| Crystal | Space group | System | experiment | Functional | Remark | Result |
|---|---|---|---|---|---|---|
| LaPtSi | I4₁md, tetragonal | -1.5% equibiaxial strain in (001) | - | HSE06 | - | lowest optical phonon at the zone centre (negative if imaginary) 70.23 cm⁻¹ |
| Cd₄HgZnTe₆ | P3m1, trigonal | - | - | PBEsol | - | volume 33 Å³ per atom |
| GaAl₄As₂N₃ | C2, monoclinic | - | - | r2SCAN | - | hole mass (harmonic mean over directions) 1.201 m_e |
| LaCoAl5 | P4/mmm | at 6 GPa | - | PBEsol | without LO-TO splitting | highest zone-center phonon frequency 397 cm⁻¹ |
| FrSr2F5 | I4/mmm | - | - | PBEsol | without LO-TO splitting | highest zone-center phonon frequency 353 cm⁻¹ |
| SrMgAsO₄F | C2/c, monoclinic | with the lattice vectors of CaMgAsO₄F | - | PBEsol | - | static dielectric constant 9 |
| CaIn2SnO6 | R3 | at 3 GPa | - | PET-OMat-S (machine-learned potential) | - | volume 13 Å³ per atom |
| Sr4SbBiO | I4mm | - | - | PBEsol | without LO-TO splitting | highest zone-center phonon frequency 280 cm⁻¹ |
| Mg4IrPtIn2 | P-6m2 | - | - | r2SCAN+SOC | - | volume 19 Å³ per atom |
| ZrMoN₂ | Amm2, orthorhombic | - | - | HISS | - | theoretical band gap 0.0 eV |
| Mg2RuInGa2 | C2/m | - | - | PBEsol | - | bulk modulus 91 GPa |
| CBrN | Pmmn | - | - | LDA | doubtful: it relaxed to a cell whose proportions differ from the given one's by over 8% | lowest optical phonon at the zone centre (negative if imaginary) 72.52 cm⁻¹ |
| PtAu₂Zn | P4mm, tetragonal | with the lattice vectors of NiAu₂Zn | - | r2SCAN+rVV10 | - | density of states within about 0.2 eV of the Fermi level 0.245 states/eV per atom; mean Fermi velocity 10.55 10⁵ m/s |
| TiSiC₂ | R3m, rhombohedral | pressure: 3 GPa | - | GLLB-SC | - | theoretical band gap 2.3 eV |
| Nb₂Mo₃ | R3̄m, rhombohedral | pressure: 4 GPa | - | HSE06 | without LO-TO splitting | highest zone-center phonon frequency 262 cm⁻¹ |
| VTaGe₄ | C2/m, monoclinic | - | - | HSE12s | without LO-TO splitting | highest zone-center phonon frequency 269 cm⁻¹ |
| lead selenide | P2₁/m, monoclinic | pressure: 1.5 GPa | PbSe (phase not stated) at ambient pressure: band gap = 0.27 eV (300 K, direct, at L point) | HSE06 | - | theoretical band gap 0.7 eV |
| TlCdFBr₂ | P2₁/m, monoclinic | -1% equibiaxial strain in (001) | - | r2SCAN+rVV10 | - | lattice constant a 7.854 Å; lattice constant b 4.001 Å; lattice constant c 8.901 Å; density 6.206 g/cm³; mean distance to the nearest neighbour 2.500 Å; shortest distance from Br to its first shell of neighbours 2.712 Å |
| V₂MnRu₂Ir | I4/mmm, tetragonal | - | - | PET-OMat-S (machine-learned potential) | not the ground state | elastic Debye temperature 354.9 K |
| ZrSn₂S₆ | R3̄, rhombohedral | - | - | r2SCAN | - | theoretical band gap 0.8 eV |
| In₂Ga₄AsP₃Bi₂ | C2, monoclinic | - | - | HSE06 | - | theoretical band gap 0.0 eV |
| TiMoSi2C4 | P3m1 | at 12 GPa | - | PET-OMat-S (machine-learned potential) | - | lowest optical phonon at the zone centre (negative if imaginary) 76.18 cm⁻¹ |
| Sc₂AlIn | Fm3̄m, cubic | with the lattice vectors of Sc₂ZnIn | - | BEEF-vdW | - | lowest optical phonon at the zone centre (negative if imaginary) 170.6 cm⁻¹ |
| Li₃Co₄Ni₂Ge₃ | Imm2, orthorhombic | - | - | r2SCAN | - | volume 11 Å³ per atom |